First-principles data

r2SCAN meta-GGA run on AuGeAs2 (space group C2/m) finished: min. optical phonon freq. at Γ (imag. as negative) = 47.95 1/cm
r2SCAN meta-GGA run on GaAl2N2P (space group Cm), under biaxial strain of -1.2% in the (100) plane finished: min. optical phonon freq. at Γ (imag. as negative) = 169.3 1/cm
r2SCAN+D4 run on Zn4S3Se (space group Pmm2) finished: min. optical phonon freq. at Γ (imag. as negative) = 69.31 1/cm, direction-averaged optical dielectric constant = 5.674, polarization-averaged long-wavelength refractive index = 2.382
MACE-MPA-0 (machine-learned potential) run on Mn2AlB2 MAB phase (space group Cmmm) finished: min. optical phonon freq. at Γ (imag. as negative) = 189.7 1/cm
r2SCAN meta-GGA run on Lu4Ir2AgAuC2 (space group I4/mmm), [100]–[001] shear strain: +2.25% finished: min. optical phonon freq. at Γ (imag. as negative) = -28.31 1/cm
HSE06+D3 run on YFCl2 (space group P63/mmc) finished: min. optical phonon freq. at Γ (imag. as negative) = 16.68 1/cm
GGA-PBEsol run on Ca2FeCo3Si2P2 (space group C2) finished: min. optical phonon freq. at Γ (imag. as negative) = 169.1 1/cm
MACE-MPA-0 (machine-learned potential) run on AuPbBi (space group F-43m), on the lattice of AuSnBi finished: min. optical phonon freq. at Γ (imag. as negative) = 72.19 1/cm